First-principles data

YMoB₄ [Pbam], temperature: 334, mass of: Mo, mass: 52.0; Boltzmann equation in r2SCAN, with Mo's mass set to 52; share of κ_lat due to interband phonon tunnelling at 334 K (r2SCAN, Boltzmann equation, mass substitution on one element) 1.18 %; Γ_4ph/Γ_total of heat-carrying phonons at 334 K (r2SCAN, BTE, mass of one element changed) 1.3 %; phonon MFP at 50% κ_L accumulation at 334 K from the r2SCAN BTE with the atomic mass of one element modified 180.5 nm; κ_ph,a (334 K, r2SCAN BTE, modified mass for one atomic species) 30.54 W/mK; b-axis lattice thermal conductivity at 334 K (BTE, r2SCAN) with the atomic mass of one element changed 28.25 W/mK; lattice thermal conductivity along the c axis at 334 K (BTE, r2SCAN, one element's mass modified) 35.27 W/mK